{"formula": "Nb3NiS6", "sg": "P6322", "case": "substitutional Mn impurity at the Ni site (Mn_{Ni}), 1-in-4 replacement", "xc": "PET-OMat-S (machine-learned potential)", "substitution energy E_sub [eV]": -0.86}
{"formula": "SrLa4", "sg": "I4/mmm", "case": "substitutional Eu impurity at the Sr site (Eu_{Sr}), 1-in-5 replacement", "xc": "HSE06", "remark": "doubtful: the cells may be in different spin or electronic states, so their differences needn't come from the stated change", "substitution energy E_sub [eV]": -0.41}
{"formula": "CaYS2", "sg": "R-3m", "case": "substitutional Pb impurity at the Ca site (Pb_{Ca}), 1-in-7 replacement", "xc": "TM", "remark": "doubtful: it includes the strain energy of another functional's geometry", "substitution energy E_sub [eV]": 4.00}
{"formula": "ZrRhSn", "sg": "P-62c", "case": "substitutional Pb impurity at the Sn site (Pb_{Sn}), 1-in-12 replacement", "xc": "HSE06", "substitution energy E_sub [eV]": 0.89}
{"formula": "Y3Zn", "sg": "P4/mmm", "case": "substitutional Cu impurity at the Zn site (Cu_{Zn}), 1-in-8 replacement", "xc": "SevenNet-0 (machine-learned potential)", "substitution energy E_sub [eV]": 0.26}
{"formula": "thortveitite (scandium disilicate)", "case": "substitutional Zn impurity at the Si site (Zn_{Si}), 1-in-8 replacement", "xc": "BEEF-vdW", "remark": "doubtful: it includes the strain energy of another functional's geometry", "substitution energy E_sub [eV]": 8.66}
{"formula": "Sc2InAl3N6", "sg": "Pmm2", "case": "substitutional Hg impurity at the Al site (Hg_{Al}) (site 3 of 3), 1-in-12 replacement", "xc": "PBEsol", "substitution energy E_sub [eV]": 6.94}
{"formula": "In5Ga2P5As2", "sg": "Imm2", "case": "substitutional Si impurity at the As site (Si_{As}) (next to 4 In), 1-in-4 replacement", "xc": "PBEsol", "remark": "doubtful", "substitution energy E_sub [eV]": 1.33}
{"formula": "ordered CdS0.25Se0.5Te0.25", "sg": "I-42m", "case": "substitutional Br impurity at the Se site (Br_{Se}), 1-in-8 replacement", "xc": "LDA", "remark": "doubtful: it includes the strain energy of another functional's geometry", "substitution energy E_sub [eV]": 0.23}
{"formula": "Cu2SiO3", "sg": "Cmc21", "case": "Ga substituting for Si, 1 in 6", "xc": "r2SCAN", "substitution energy E_sub [eV]": 3.26}
{"formula": "Mg2YPd5", "sg": "I4/mmm", "case": "substitutional In impurity at the Mg site (In_{Mg}), 1-in-8 replacement", "xc": "optB88-vdW", "remark": "doubtful: it includes the strain energy of another functional's geometry", "substitution energy E_sub [eV]": 0.31}
{"formula": "Fe7Co", "sg": "I4/mmm", "case": "substitutional Pt impurity at the Fe site (Pt_{Fe}) (site 1 of 3), 1-in-28 replacement", "xc": "SevenNet-l3i5 (machine-learned potential)", "substitution energy E_sub [eV]": -0.38}
{"formula": "Mo3SnS4Se4", "sg": "P3m1", "case": "substitutional P impurity at the S site (P_{S}) (site 2 of 4), 1-in-12 replacement", "xc": "PET-OMat-S (machine-learned potential)", "remark": "doubtful: it includes the strain energy of another functional's geometry", "substitution energy E_sub [eV]": 1.30}
{"formula": "Rb2Pt3S4", "sg": "Fmmm", "case": "substitutional O impurity at the S site (O_{S}), 1-in-16 replacement", "xc": "SCAN+rVV10", "remark": "doubtful: it includes the strain energy of another functional's geometry", "substitution energy E_sub [eV]": 0.24}
{"formula": "MAX-phase niobium gallium carbide", "case": "substitutional Pt impurity at the Ga site (Pt_{Ga}), 1-in-8 replacement", "xc": "HSE06", "remark": "doubtful", "substitution energy E_sub [eV]": -0.07}
{"formula": "TiIrCo2", "sg": "P4/mmm", "case": "substitutional Hf impurity at the Ti site (Hf_{Ti}), 1-in-8 replacement", "xc": "r2SCAN+SOC", "substitution energy E_sub [eV]": 0.24}
{"formula": "InAl2BP4", "sg": "R3m", "case": "substitutional Ga impurity at the Al site (Ga_{Al}) (site 1 of 2), 1-in-8 replacement", "xc": "HSE06", "substitution energy E_sub [eV]": 0.47}
{"formula": "Rh3BSn", "sg": "I4/mcm", "case": "substitutional Ga impurity at the Sn site (Ga_{Sn}), 1-in-6 replacement", "xc": "r2SCAN", "substitution energy E_sub [eV]": -0.07}
{"formula": "NbW3S5Te3", "sg": "P3m1", "case": "substitutional P impurity at the S site (P_{S}) (site 3 of 5), 1-in-15 replacement", "xc": "r2SCAN+D3(BJ)-ATM+SOC", "substitution energy E_sub [eV]": 1.38}
{"formula": "cinnabar-type CdTe", "sg": "P3121", "case": "Rh substituting for Cd, 1 in 12", "xc": "LDA", "substitution energy E_sub [eV]": 1.08}
{"formula": "D03 triiron aluminide", "case": "substitutional Cd impurity at the Fe site (Cd_{Fe}) (next to 8 Fe), 1-in-24 replacement", "xc": "PET-OMat-S (machine-learned potential)", "substitution energy E_sub [eV]": 1.86}
{"formula": "delafossite LaCuO2", "sg": "R-3m", "case": "Ti substituting for Cu, 1 in 8", "xc": "HSE06", "substitution energy E_sub [eV]": -0.46}
{"formula": "ordered In0.5Ga0.5P0.75Sb0.25", "sg": "P3m1", "case": "substitutional Ge impurity at the P site (Ge_{P}) (site 1 of 3), 1-in-12 replacement", "xc": "LDA", "remark": "doubtful: it includes the strain energy of another functional's geometry", "substitution energy E_sub [eV]": 0.93}
{"formula": "tungsten trioxide", "sg": "P63/mcm", "case": "substitutional P impurity at the O site (P_{O}) (next to 1 W), 1-in-18 replacement", "xc": "rVV10", "remark": "doubtful: it includes the strain energy of another functional's geometry", "substitution energy E_sub [eV]": 5.53}
{"formula": "strontium lutetium oxide", "sg": "Cmcm", "case": "substitutional Ca impurity at the Sr site (Ca_{Sr}), 1-in-4 replacement", "xc": "r2SCAN", "substitution energy E_sub [eV]": -0.14}
{"formula": "gallium(II) sulfide", "sg": "R-3m", "case": "substitutional Pd impurity at the S site (Pd_{S}), 1-in-14 replacement", "xc": "PET-MAD-S 1.6+D3(BJ) (machine-learned potential)", "substitution energy E_sub [eV]": 2.37}
{"formula": "Ni2ZrGe2", "sg": "P4/nmm", "case": "substitutional Ga impurity at the Ge site (Ga_{Ge}) (5-fold site), 1-in-16 replacement", "xc": "LDA", "remark": "doubtful: it includes the strain energy of another functional's geometry", "substitution energy E_sub [eV]": 0.55}
{"formula": "orthorhombic MgSiN2", "sg": "Pna21", "case": "Na substituting for Mg, 1 in 8", "xc": "PBEsol", "substitution energy E_sub [eV]": 3.46}
{"formula": "TiPtTe4", "sg": "P-3m1", "case": "As substituting for Te (next to 3 Ti), 1 in 16", "xc": "HSE06+D3(BJ)", "substitution energy E_sub [eV]": 0.55}
{"formula": "BSi2P", "sg": "I-42d", "case": "substitutional Ga impurity at the B site (Ga_{B}), 1-in-10 replacement", "xc": "r2SCAN", "substitution energy E_sub [eV]": 1.32}
{"formula": "BaCa3Ir", "sg": "R-3m", "case": "substitutional Cs impurity at the Ba site (Cs_{Ba}), 1-in-7 replacement", "xc": "MACE-MPA-0 (machine-learned potential)", "substitution energy E_sub [eV]": 0.46}
{"formula": "Ti2Rh", "sg": "I4/mmm", "case": "substitutional vanadium impurity at the Ti site, 1-in-18 replacement", "xc": "r2SCAN", "substitution energy E_sub [eV]": 0.54}